DFT results

r²SCAN on r²SCAN+rVV10 geometries predicts that a surface W atom (bonded to 10 W, and to Cl of the adsorbate; level with the adsorbate-free surface's top heavy atom; one of 2 alike) beside reacted AlMe2Cl (split into C2H6Al (on W) and Cl (on W)) on clean (110) surface of tungsten (coverage 0.88 × 10¹⁴ cm⁻²) (remark: other products may be lower) has a Bader charge of W (ground state) of 0.09 e and a Bader charge of W (with the core hole, counting its charge) of -0.46 e.
rev-vdW-DF2 gives CCCC on Si-terminated NiSi2(111) (remark: the surface itself rearranges) a shortest bond from adsorbate C to surface Si of 1.83 Å, a shortest bond from adsorbate C to surface Ni of 2.03 Å and a longest C-C bond length within the adsorbate of 1.50 Å.
scalar-relativistic PBE0 gives an isolated system of one neutral helium atom and one neutral silver atom (lowest electronic state found, relative to the separated-atom limit) (remark: not checked against measurements) an interaction energy (0.7 Å apart) of 70.87 eV, an interaction energy (0.8 Å apart) of 44.02 eV, an interaction energy (0.9 Å apart) of 27.80 eV, an interaction energy (1 Å apart) of 17.67 eV, an interaction energy (1.1 Å apart) of 11.29 eV and an interaction energy (1.2 Å apart) of 7.293 eV.
hybrid DFT (HSE06) predicts that a Nb(Mg) center in rock-salt MgO (energetically preferred configuration in each charge state) (remark: not checked against measurements) has a transition level above valence band (+2/+1) of 3.64 eV, a pressure coefficient of the transition level's height above the valence band (+2/+1) of -9 meV/GPa and a pressure coefficient of the transition level's depth below the conduction band (+2/+1) of 73 meV/GPa.
transition-state theory on r²SCAN+rVV10 gives the reaction N-H* + SiH3Me → N-SiH2Me* + H2 (SiH3Me = methylsilane) on amorphous Si2N2O (1.7 NH2/nm², 3.4 OH/nm², 3.4 NH/nm²) (1.18 nm² slab cell, gas phase at 10 Pa) (remark: this method missed its lab check on sticking probabilities; its edge-sharing tetrahedra may be unusually reactive; one patch of a glass that a learned potential made; the slab has a lower form; with estimated vibrations) a log10 of the prefactor of the reaction from the adsorbed state in s⁻¹ (250 °C) of 10.9 and a log10 of the rate constant of the reaction from the adsorbed state in s⁻¹ (250 °C) of -3.1.
DD-r²SCAN gives a F(i) center in zinc-blende SiGe (ordered alloy, total magnetic moment 0 μB for q = +1 and 1 μB for q = 0) (remark: the same atoms are lower as another defect; one charge is never the lowest (negative U)) a mass-weighted displacement ΔQ between the charge states (+1/0) of 2.76 amu^½ Å and a largest displacement of an atom between the charge states (+1/0) of 0.30 Å.
optB88-vdW//rev-vdW-DF2 predicts that MoO2F2 adsorbed on Mo(110) precovered with 10.7 H per nm² (1.12 nm² cell) (remark: the same calculation in rev-vdW-DF2 missed its lab check on clean surfaces) has an adsorption energy (negative if bound) of -3.55 eV.
DD-PBE0 gives one F atom replacing one O atom in amorphous In-Zn oxide (In:Zn atomic ratio 1:5) (O site, host d(O–Zn) = 1.90, 1.91, 1.92 Å and d(O–In) = 2.30 Å, E_F = E_CBM, μ = ½E(F2) and ½E(O2)) (remark: a learned potential made the glass; not checked against measurements; one site in one model; may include the glass's own relaxation; the ion has left its site, so it's more like an interstitial near a neutral vacancy) a formation energy (charge -1) of 0.00 eV.
optB88-vdW//rev-vdW-DF2 gives B–hfac bond cleavage on Rh(111) (BOC(CF3)(CHC(CF3)(O))* → hfac* + B*) (hfac: hexafluoroacetylacetonate) (remark: not checked against measurements) a reaction energy (each species adsorbed separately) of 0.93 eV.
DFT (r2SCAN) predicts that the Σ27 (115)[1-10] symmetric tilt grain boundary in fcc Ir has a shortest Ir-Ir distance of 2.61 Å.
ωB97M-V/SMD//B3LYP-D4 with 12 explicit outer waters and a learned potential's vibrations gives the aqueous conversion of [Zn(SO3)(H2O)5] (octahedral, singlet, ligand bound by 1 O) to [Zn(SO3)(H2O)4] (octahedral, singlet, ligand bound by 2 O) (balanced by liquid water; ligand, in any protonation state: sulfite) (remark: not checked against measurements; unsure by about 10 kJ/mol) a standard Gibbs energy change at 25 °C of 14.0 kJ/mol.
DFT (r2SCAN) gives diamond-cubic Si (Fd-3m) with 3.12% of its atoms replaced by Sn (1.5×10²¹ cm⁻³) (periodic dopants in charge state q = 0, undoped lattice parameters from r2SCAN, w/o SOC) (remark: not checked against measurements) a band velocity relative to the undoped band's (corrected for the array's band folding, conduction band, at the level that one electron per dopant would reach) of 1.01, a spectral weight kept by the unfolded band (conduction band, at the level that one electron per dopant would reach) of 98 %, a share of the band on Sn (conduction band, at the level that one electron per dopant would reach) of 4.4 % and a share of the band on the replaced atom before doping (conduction band, at the level that one electron per dopant would reach) of 3.1 %.